- purple plague (AuAl2), -1% uniaxial strain along [111]: r2SCAN lattice constant a 6.001 Å, density 7.712 g/cm³, mean distance to the nearest neighbour 2.590 Å, shortest distance from Al to its first shell of neighbours 2.590 Å, longest distance from Al to its first shell of neighbours 2.602 Å, mean transverse strain 0.281 %; vs experiment: unstrained AuAl2 (C1 (fluorite or antifluorite type), Fm-3m): a = 5.99 Å; unstrained AuAl2 (C1, Fm-3m): density 7.5 g/cm³
- monoclinic VNbO5 (space group Cm), at 8 GPa: PBEsol lattice constant a 12.16 Å, lattice constant b 3.649 Å, lattice constant c 3.877 Å, density 4.320 g/cm³, mean distance to the nearest neighbour 1.761 Å, shortest distance from O to its first shell of neighbours 1.605 Å
- AlB3N4 (space group Pmm2), at 3 GPa: PBE+D3(BJ) lattice constant a 2.628 Å, lattice constant b 6.194 Å, lattice constant c 4.692 Å, density 2.509 g/cm³, mean distance to the nearest neighbour 1.495 Å, shortest distance from B to its first shell of neighbours 1.362 Å
- rhombohedral CuAl (space group R-3m): PBEsol lattice constant a 2.748 Å, lattice constant c 12.22 Å, density 5.643 g/cm³, mean distance to the nearest neighbour 2.582 Å; vs experiment: CuAl (η, C2/m): density 5.31 g/cm³